{"formula": "monoclinic Al2O3(010)", "sg": "No. 15", "case": "slab thickness = 8.6 Å", "xc": "r2SCAN+D3(BJ)-ATM", "surface energy γ [J/m^2]": 1.94, "experiment": "Al2O3 (phase not stated): mean surface energy = 0.9 J/m²"}
{"formula": "Rh2AgSi", "sg": "P4/mmm", "case": "(110) surface, 4.0 Å film", "xc": "MACE-MPA-0 (machine-learned potential)", "surface energy γ [J/m^2]": 1.55}
{"formula": "monoclinic Rb2AgCl7(100)", "sg": "No. 12", "case": "slab thickness = 10.0 Å", "xc": "HISS", "remark": "doubtful: it includes the strain energy of another functional's geometry", "surface energy γ [J/m^2]": 0.13}
{"formula": "hexagonal RuPt(11-20)", "sg": "No. 187", "case": "slab thickness = 6.9 Å", "xc": "r²SCAN", "surface energy γ [J/m^2]": 2.46}
{"formula": "hexagonal Mg3Y3RhPd2(10-10)", "sg": "No. 189", "case": "slab thickness = 12.6 Å", "xc": "HSE06", "remark": "doubtful: it includes the strain energy of another functional's geometry", "surface energy γ [J/m^2]": 1.12}
{"formula": "α-NaSbS2(001)", "case": "slab thickness = 14.2 Å", "xc": "LDA", "remark": "doubtful: it includes the strain energy of another functional's geometry", "surface energy γ [J/m^2]": 0.32}
{"formula": "tetragonal Rh4Pt(001)", "sg": "No. 87", "case": "slab thickness = 7.6 Å", "xc": "HSE06", "remark": "doubtful: it includes the strain energy of another functional's geometry", "surface energy γ [J/m^2]": 2.62}
{"formula": "orthorhombic Sc3CAs(100)", "sg": "No. 63", "case": "slab thickness = 7.1 Å", "xc": "PET-OMat-S (machine-learned potential)", "surface energy γ [J/m^2]": 1.41}
{"formula": "rhombohedral ZnPbF6(10-10)", "sg": "No. 148", "case": "slab thickness = 7.6 Å", "xc": "HSE06", "remark": "doubtful: it includes the strain energy of another functional's geometry", "surface energy γ [J/m^2]": 0.58}
{"formula": "tetragonal Ta3W2Ru(110)", "sg": "No. 123", "case": "slab thickness = 9.0 Å", "xc": "PBEsol", "surface energy γ [J/m^2]": 3.10}
{"formula": "trigonal Co3PtNi2(11-20)", "sg": "No. 156", "case": "slab thickness = 3.8 Å", "xc": "EAM (force field)", "surface energy γ [J/m^2]": 2.36}
{"formula": "TeSe", "sg": "P212121", "case": "(001) surface, 5.6 Å film", "xc": "r²SCAN", "remark": "doubtful: it includes the strain energy of another functional's geometry", "surface energy γ [J/m^2]": 0.05}
{"formula": "Ca2SnTe3", "sg": "P-3m1", "case": "(11-20) surface, 13.4 Å film", "xc": "r2SCAN+SOC", "remark": "doubtful: it includes the strain energy of another functional's geometry", "surface energy γ [J/m^2]": 0.50}
{"formula": "tetragonal Ta8Pt(100)", "sg": "No. 139", "case": "slab thickness = 9.6 Å", "xc": "PET-OMat-S (machine-learned potential)", "surface energy γ [J/m^2]": 2.99}
{"formula": "CsVO3", "sg": "Pbcm", "case": "(010) surface, 6.1 Å film", "xc": "PBEsol", "surface energy γ [J/m^2]": 0.16}
{"formula": "tetragonal Ir3Ga2Al(101)", "sg": "No. 123", "case": "slab thickness = 8.6 Å", "xc": "PBEsol", "surface energy γ [J/m^2]": 2.32}
{"formula": "monoclinic Ga3N2P(100)", "sg": "No. 5", "case": "slab thickness = 10.1 Å", "xc": "HSE06", "surface energy γ [J/m^2]": 0.88}
{"formula": "In5N2P3", "sg": "Cm", "case": "(010) surface, 5.8 Å film", "xc": "r²SCAN", "surface energy γ [J/m^2]": 0.85}
{"formula": "monoclinic SrO2(010)", "sg": "No. 15", "case": "slab thickness = 3.8 Å", "xc": "SevenNet-0 (machine-learned potential)", "surface energy γ [J/m^2]": 0.67}
{"formula": "Mg8ScPt6", "sg": "R-3", "case": "(11-20) surface, 7.7 Å film", "xc": "r2SCAN+SOC", "remark": "doubtful: it includes the strain energy of another functional's geometry", "surface energy γ [J/m^2]": 1.42}
{"formula": "Hf3Al2", "sg": "P42/mnm", "case": "(100) surface, 3.7 Å film", "xc": "PBEsol", "surface energy γ [J/m^2]": 2.17}
{"formula": "MgCo4Ge6", "sg": "I-42m", "case": "(001) surface, 4.3 Å film", "xc": "SevenNet-l3i5 (machine-learned potential)", "surface energy γ [J/m^2]": 1.00}
{"formula": "tetragonal MgIn8(001)", "sg": "No. 139", "case": "slab thickness = 9.8 Å", "xc": "BEEF-vdW", "remark": "doubtful", "surface energy γ [J/m^2]": 0.34}
{"formula": "tetragonal Y2ScTe2(101)", "sg": "No. 127", "case": "slab thickness = 12.4 Å", "xc": "PBEsol", "surface energy γ [J/m^2]": 0.98}